Computed values

Q: What does hybrid DFT (HSE06) give for Ni₄Co₅Ru (Pm) (remark: doubtful: it includes the strain energy of another functional's geometry)?
A: The formation energy per atom is -0.06 eV/atom.

Task: estimate the hybrid DFT (HSE06) result for the (110) surface of MnRh2Ga (Fm-3m) (10.6 Å film).
Answer: computed band gap Eg 0.00 eV

Q: What does hybrid DFT (HSE06) give for a vanadium digermanide(112̄0) slab (P6₂22) (6.3 Å thin film)?
A: The electron work function is 4.09 eV.

Task: estimate the SevenNet-0 (machine-learned potential) result for BaO4 (C2/c) (remark: doubtful: it relaxed to a cell whose proportions differ from the given one's by over 8%).
Answer: Voigt–Reuss–Hill shear modulus 14.11 GPa, Hill-averaged Young's modulus 38.04 GPa, ν_VRH 0.348, speed of sound (longitudinal, polycrystalline) 3.735 km s⁻¹, isotropic aggregate VS 1.805 km s⁻¹ and elastic Debye temperature θD 242.6 K

Q: What does DFT-PBEsol give for a CuNb₂C(112̄0) slab (P6₃/mmc) (6.2 Å thin film)?
A: The DOS near EF (about ±0.2 eV) is 0.749 states/eV per atom.

Q: What does PET-OMat-S (machine-learned potential) give for Ni₂PtRh₃Co₂ (Cm)?
A: The isotropic aggregate VS is 2.871 km s⁻¹ and the elastic Debye temperature θD is 404.6 K.

Q: What does revTPSS give for CrAl7 (Fm-3m)?
A: The DOS near EF (about ±0.4 eV) is 0.478 states/eV per atom, the spin polarization P close to the Fermi level is 0.20 % and the largest single-site spin moment (m_max) is 2.948 μB.

Q: What does MS-PBEl give for neutral Scᵢ in AlPt₄Sc₂Si₃ (P4̄m2) (40-atom host supercell)?
A: The DOS near EF (about ±0.4 eV) is 0.497 states/eV per atom.

Task: estimate the DFT (r2SCAN) result for neutral V_S (next to 2 Cd and 2 Zn) in ZnCd₂S₂Se (R3) (48-atom host supercell).
Answer: computed widest gap in the density of states around EF 1.580 eV and computed E_LUMO − E_HOMO 1.580 eV

Task: estimate the hybrid DFT (HSE06) result for neutral V_Fe in FeTl₂LiF₆ (Fm3̄m) (40-atom simulation cell, with respect to the elemental phases) (remark: doubtful: it includes the strain energy of another functional's geometry).
Answer: defect formation enthalpy ΔHf 7.22 eV

Q: What does r2SCAN+SOC give for a phi-In₂Ag(100) slab (I4/mcm) (13.6 Å thin film)?
A: The electron work function is 4.12 eV.

Task: estimate the DFT (r2SCAN) result for Nb_Hf (site 1 of 2) in hafnium indium carbide (R3m) (1 of 14 replaced).
Answer: a-axis lattice constant 3.297 Å, c-axis length 22.26 Å, doped-site bond distance d_avg, averaged over the 3 nearest neighbours 2.197 Å and atomic volume change ΔΩ/Ω0 -0.826 %

Task: estimate the DFT (r2SCAN) result for a tantalum nitride(110) slab (I4₁md) (13.3 Å thin film).
Answer: surface energy per unit area 3.19 J/m²

Task: estimate the DFT-PBEsol result for a neutral Ra vacancy in RaMnN3 (Cmcm) (30-atom cell).
Answer: DOS near EF (about ±0.4 eV) 0.406 states/eV per atom

Task: estimate the DFT (r2SCAN) result for neutral V_Zn (site 1 of 3) in Zn₃Cd₂MgSe₆ (P3m1) (36-atom host supercell).
Answer: mean radial displacement of the defect's first coordination shell (positive outward) -0.011 Å and largest host-atom relaxation distance 0.107 Å

Q: What does DFT (r2SCAN) give for a Mo₃Ti(110) slab (Fm3̄m) (11.0 Å thin film)?
A: The electron work function is 4.51 eV.